| Crystal | Symmetry | Method | Bulk modulus [GPa] |
|---|---|---|---|
| hexagonal HfAg₂ | P6/mmm | PBEsol | 131 |
| tetragonal CsLiI₂ | P4/nmm | PET-MAD-S 1.6 (machine-learned potential) | 11 |
| tetragonal MoFe₂AlN | P4/mmm | SevenNet-l3i5 (machine-learned potential) | 266 |
| orthorhombic Ga₅NP₃As | Imm2 | PET-OMAD-S (machine-learned potential) | 87 |